Simulation summary

crystal	space group	method	result
manganese iron nitride MnFe3N4	P-4m2, No. 115	DFT-r2SCAN	ρ_calc 5.32 g/cm^3; crystal binding energy relative to isolated atoms 4.78 eV atom⁻¹; density of states at the Fermi level 0.196 per eV per atom
Nb4KrF22	P1, No. 1	DFT-HSE06	calculated E_gap 5.5 eV
ScClF2	Cmcm, No. 63	HSE06+D3	E_form -3.5 eV atom⁻¹
Cu6Al7GeO15(OH)	Pm, No. 6	r2SCAN+U+rVV10	B_0 119 GPa
calcium manganese aluminum oxide CaMnAlO4	Pnma, No. 62	r2SCAN+U	E_form -2.9 eV atom⁻¹
boron thiophosphate	P21, No. 4	G0W0 from r2SCAN	calculated minimum direct gap minus fundamental gap from G0W0, excluding exciton binding 0.11 eV
KNaSr4Ti4Ta2N12	P4/nmm, No. 129	DFT-r2SCAN	average volume per atom 15 Å^3/atom
cesium lutetium oxide CsLuO2	P63/mmc, No. 194	DFT-r2SCAN	average volume per atom 18 Å^3/atom